DFT results

* tetragonal MgPd8 in I4/mmm: EAM (force field) bulk elastic modulus 162 GPa
* monoclinic Al2Ca6O in C2/m, N substitutional on O, 1 out of 4: GGA-PBEsol substitution energy 3.2 eV
* orthorhombic GaHf3N in Cmcm, (110) facet, t_film = 9.5 Å: GGA-PBEsol work function Φ 3.5 eV
* orthorhombic BiLaTe in Pnma, (100) facet, t_film = 12.0 Å: MS1 (remark: doubtful: it includes the strain energy of another functional's geometry) E_surf 0.9 J/m2
* orthorhombic perovskite scandium orthoaluminate, P substitutional on Al, 1 out of 8: r²SCAN+rVV10 substitution energy 7.6 eV
* hexagonal CsSe4TlY2 in P-6m2: r²SCAN hole conductivity effective mass (directional harmonic mean) 0.723 m_e
* hexagonal FeS6Ta3 in P6_322, Co substitutional on Fe, 1 out of 4: optPBE-vdW DOS near EF (about ±0.4 eV) 0.378 states/eV per atom, spin polarisation in the vicinity of the Fermi level 0.28 %, largest on-site spin moment 0.471 Bohr magnetons
* Cs2HgF6 in Fm-3m: MS-B86bl DOS near EF (about ±0.4 eV) 0.609 states/eV per atom
* TaMo4N5 in Amm2, neutral N vacancy (site 2 of 5), 50-atom cell, from the pure elements: PET-OMat-S (machine-learned potential) defect formation energy 0.3 eV
* orthorhombic CdMg2Se2Te in Cmc2_1, (100) facet, t_film = 13.0 Å: PET-OMAD-S (machine-learned potential) E_surf 0.4 J/m2
* trigonal Y2Zn3Zr in P-3m1: LDA DOS near EF (about ±0.2 eV) 1.073 states/eV per atom
* monoclinic CaPb2SrTe4 in P2/m, Al substitutional on Pb (site 1 of 2), 1 out of 8: HSE theoretical largest gap near EF 0.622 eV, theoretical energy gap between occupied and unoccupied states 0.289 eV, net magnetic moment of the simulation cell (spin only) 1 Bohr magnetons, largest on-site spin moment 0.360 Bohr magnetons
* La2Y2AlGa3 in P-4m2: revTPSS DOS near EF (about ±0.4 eV) 0.524 states/eV per atom
* MgHN in Ama2: HSE theoretical energy band gap 3.9 eV
* triclinic Al2GaN2P in P1, Sn substitutional on Al (site 3 of 4), 1 out of 8: PET-MAD-S 1.6 (machine-learned potential) substitution energy 2.9 eV
* PtNi3CuAl3 in P4mm, Co substituting for Pt, 1 in 4: HSE DOS near EF (about ±0.4 eV) 0.306 states/eV per atom
* La4Ti2Zn2BiAs3O4 in Fmm2: r²SCAN formation energy per atom -2.1 eV per atom
* cubic H6K2Mn in Fm-3m: PET-OMat-S (machine-learned potential) formation energy per atom -0.1 eV per atom
* monoclinic CuSr in C2/m: GGA-PBEsol lattice constant a 7.366 Å, b lattice parameter 4.249 Å, lattice parameter c 7.973 Å, crystallographic density Dx 4.225 g/cm³, mean nearest-neighbour (NN) spacing 2.794 Å, average distance d_avg from Cu to the 3 nearest atoms 2.454 Å
* tetragonal Ta2TiW5 in I4/mmm, Sc substitutional on Ti, 1 out of 4: GGA-PBEsol substitution energy 1.2 eV
* Hf2AsP in R3m, (11-20) surface, 9.1 Å film: r²SCAN+SOC work function Φ 4.1 eV
* GaNTi2, (11-20) film, slab thickness of about 9 Å, indexed in the ordered cell, Ti atoms nearest the surface replaced with Hf: GGA-PBEsol work function Φ 3.4 eV
* MnNi3Ga in C2/c, (110) surface, 7.8 Å film: SOGGA DOS near EF (about ±0.2 eV) 0.882 states/eV per atom, spin polarisation in the vicinity of the Fermi level -8.12 %, largest on-site spin moment 3.523 Bohr magnetons
* monoclinic KNaO2Zn in C2/c, (001) facet, t_film = 6.7 Å: LDA electron affinity χ 2.5 eV